LaZn5 (P6/mmm) (crystal structure from r2SCAN) was studied in LAK, where its average Fermi velocity equals 6.76 ×10⁵ m/s.